Simulation summary

formula	symmetry	system	method	remark	result
MgIrNiGa	F-43m	Co_Ni defect, 1 of 8 replaced	HSE06	-	electronic density of states near the Fermi level (within about 0.4 eV) 0.275 states/eV per atom
HfZrMoZn(1 1 0) surface	P4mm	9.5 Å thick film	r²SCAN+SOC	-	electronic density of states near the Fermi level (within about 0.2 eV) 0.974 states/eV per atom
Ta5Rh(0 1 0) surface	Cmmm	13.6 Å thick film	HSE06	-	computed band gap E_g 0.00 eV
AgAu3Sn	Cm	-	PET-OMat-S (machine-learned potential)	-	VRH shear modulus G 13.64 GPa; VRH-averaged elastic modulus E 39.07 GPa; excess enthalpy over a mechanical mixture of I4/m Ag4Sn and I4/m Au4Sn -27.19 meV atom⁻¹; VRH Poisson's ratio 0.432; polycrystalline longitudinal sound velocity 2.830 km s⁻¹; transverse elastic wave velocity in the polycrystal 0.981 km s⁻¹
CoAsTe(0 0 1) surface	P2_13	8.9 Å thick film	GW (G0W0 from r²SCAN)	doubtful	computed minimum direct energy gap 0.901 eV
At2Br	C2	sheet, 4 layers	LDA	-	average electron effective mass 0.44 mₑ
TaNbSn(1 0 0) surface	I4mm	7.0 Å thick film	PBEsol	-	electronic density of states near the Fermi level (within about 0.2 eV) 0.996 states/eV per atom
HfIrCoAl	F-43m	(110) surface, 8.7 Å film	PET-OMat-S (machine-learned potential)	-	specific surface energy 1.83 J/m²
HfPd2Au6	C2/m	(100) surface, 11.7 Å film	TM	doubtful: it includes the strain energy of another functional's geometry	specific surface energy 1.46 J/m²
Y2RhNi3Ga4	C222	Pb_Ga defect (site 1 of 3), 1 of 12 replaced	PBEsol	-	ΔE_sub 1.30 eV
Hf2VSe3Te3	Cm	sheet, 2 layers	rVV10	-	computed band gap E_g 0.00 eV
BaSi2	P4332	neutral Si vacancy, 48-atom cell, Ba-rich	r²SCAN+SOC	doubtful: it includes the strain energy of another functional's geometry	formation energy E_f 0.37 eV
In4AlAsSb4	P1	Pb_In defect (site 4 of 4), 1 of 12 replaced	GAM	doubtful: it includes the strain energy of another functional's geometry	ΔE_sub 0.61 eV
Eu2RuH6(1 1 0) surface	Fm-3m	7.8 Å thick film	PBEsol	-	separation of the film's two opposite outermost atomic planes 7.365 Å; minimum nearest-neighbour distance 1.703 Å
IrPd5	P-6m2	-	HSE06	-	computed band gap E_g 0.00 eV
Sr3Hg2SnGe	C2/c	-	LDA (VWN)	doubtful: it includes the strain energy of another functional's geometry	excess enthalpy over a mechanical mixture of Immm Sr3Hg2Sn2 and Immm Sr3Hg2Ge2 9.642 meV atom⁻¹
TiNiAg(1 1 0) surface	I4mm	13.4 Å thick film	HSE06	doubtful: it includes the strain energy of another functional's geometry	specific surface energy 1.71 J/m²
USeTe(1 1 0) surface	Pnma	7.3 Å thick film	PET-OMat-S (machine-learned potential)	-	specific surface energy 0.54 J/m²
Co3Pt(1 0 0) surface	I4/mmm	3.6 Å thick film	PBEsol+DMFT	-	maximum long-time d-shell magnetic moment in the paramagnetic phase 1.706 Bohr magnetons; maximum equal-time d-shell moment 1.912 Bohr magnetons
TaW8	I4/mmm	-	SevenNet-0 (machine-learned potential)	-	bulk elastic modulus 286 GPa
Pb5STe4(0 1 0) surface	C2/m	6.7 Å thick film	r2SCAN	-	specific surface energy 0.48 J/m²
ScInAl2N4	Pmm2	Pb_Al defect (site 1 of 2), 1 of 8 replaced	MACE-MPA-0 (machine-learned potential)	-	ΔE_sub 5.84 eV
SrAgAl2Si(0 1 0) surface	Imm2	6.6 Å thick film	PBEsol	-	specific surface energy 1.01 J/m²
NpOS(1 0 0) surface	P4/nmm	7.5 Å thick film	PBEsol	-	specific surface energy 0.92 J/m²
Sr3Bi2 (tristrontium dibismuthide)	R-3	-	PET-OMat-S (machine-learned potential)	-	VRH shear modulus G 15.14 GPa; VRH-averaged elastic modulus E 37.81 GPa; elastic tensor component C11 49.36 GPa; elastic tensor component C12 19.07 GPa; elastic tensor component C13 13.27 GPa; elastic tensor component C33 38.48 GPa
rhombohedral graphite (C)	R-3m	P substituting for C, 1 in 64	LDA	-	computed HOMO-LUMO energy gap ΔE_HL 0.000 eV
La2InGe	Amm2	-	HSE06	doubtful: it includes the strain energy of another functional's geometry	heat of formation -0.79 eV/atom
Ca3Pt2Rh2Ge4	Immm	neutral Ca vacancy (12-fold site), 33-atom cell	r2SCAN	-	average outward relaxation of the first-neighbor shell around the defect -0.001 Å; max. displacement of host atoms 0.086 Å
LN-type zinc metatitanate	-	Cd_Ti defect, 1 of 8 replaced	HSE06	-	ΔE_sub 10.87 eV
Rb2NiCl5	I4mm	-	r²SCANh	-	computed widest DOS gap near the Fermi level E_F 1.418 eV; computed HOMO-LUMO energy gap ΔE_HL 1.418 eV; maximum local spin moment 0.964 Bohr magnetons
MgMo2Si2(1 0 0) surface	P4/mbm	6.6 Å thick film	r²SCAN+SOC	-	work function 4.28 eV
Fe2CuAl3(1 1 0) surface	P4/mmm	4.1 Å thick film	PBEsol	-	nearest-neighbor distance averaged over all atoms 2.476 Å; separation of the film's two opposite outermost atomic planes 2.880 Å; minimum nearest-neighbour distance 2.465 Å